Calculated properties

zirconium palladium phosphide (Zr3Pd4P3) [Pnma, no. 62], (401) slab; r2SCAN; surface formation energy: 1.8 J/m²
Mn3TiN4 [Pm-3m]; r2SCAN; B0: 217 GPa
ordered RbKHg0.75Cd0.25Te(210) [P4mm, no. 99]; r2SCAN+rVV10; surface formation energy: 0.3 J/m²
MgZrS3 [C2/m], neutral S vacancy, S-rich; r2SCAN+rVV10; E_f: 3.5 eV
yttrium hafnium oxide (Y2HfO5) [C2/c, no. 15]; r2SCAN; volume per atom: 14 Å³ per atom
intermetallic Fe9Co4Zn12 [I4/mmm, no. 139]; r2SCAN; site magnetic moment (max.): 3.14 Bohr magnetons; magnetization: 1.21 T; spin polarization ratio at the Fermi energy (absolute value): 52 %; energy change from FM to the most stable non-FM ordering: 46 meV per magnetic atom
lutetium iridium germanide (LuIr3Ge2) [Imma, no. 74]; LDA; B0: 204 GPa
epsilon1-Cu3Ge [Pmmn], (201) surface; r2SCAN; surface formation energy: 1.1 J/m²
WSi2P4 [R3m, no. 160]; r2SCAN; computed band gap Eg: 0.9 eV
ordered Zr1.5Ti1.5Mo2Te1.5Se3.5S5 [P3, no. 143]; r2SCAN+rVV10; magnetic moment per atom: 0.0 μB per atom
tantalum niobium oxide (TaNbO5) [C2, no. 5]; HSE06; computed direct gap Eg^dir: 4.45 eV
ordered BaTe0.5S0.5 [R-3m, no. 166]; HSE06; computed direct gap Eg^dir: 2.72 eV; computed energy gap including spin-orbit interaction: 2.10 eV; density: 4.75 g cm⁻³; ΔE vs. competing phases: 32 meV atom⁻¹
AlCaBO4 [P21, no. 4]; r2SCAN; density: 2.94 g cm⁻³; cohesive energy per atom: 6.40 eV per atom
Ag4SO4Te [P213, no. 198]; r2SCAN; r2SCAN electronic dielectric constant: 6.35
AgGaC2O6 [R-3, no. 148]; r2SCAN+rVV10; volume per atom: 10 Å³ per atom
rubidium yttrium indium selenide (RbY2InSe4) [R-3m, no. 166]; r2SCAN+rVV10; ΔHf: -1.8 eV per atom
LiCuAl [P-3m1], (01-12) surface; r2SCAN; work function φ: 3.4 eV
orthorhombic YFeO3 [Pnma], (121) surface; r2SCAN+U; surface formation energy: 1.3 J/m²
ZnHgAsI [Pmma, no. 51]; HSE06+D3; volume per atom: 29 Å³ per atom
Mg2Hg8SeS9 [C2]; r2SCAN+rVV10; B0: 34 GPa
CdAg2GeSe4 [P-42m, no. 111]; r2SCAN+rVV10; magnetic moment per atom: 0.0 μB per atom
Bi5La3O8I4Cl4 [P4mm, no. 99]; r2SCAN+rVV10; density: 7.09 g cm⁻³; ΔE vs. competing phases: 10 meV atom⁻¹; cohesive energy per atom: 4.55 eV per atom
Sb3AsS6 [P21, no. 4], non-spin-polarized; r2SCAN+rVV10; ΔHf: -0.3 eV per atom
Bi4Re16Ta14Hf4Li [Cm, no. 8]; r2SCAN; magnetic moment per atom: 0.0 μB per atom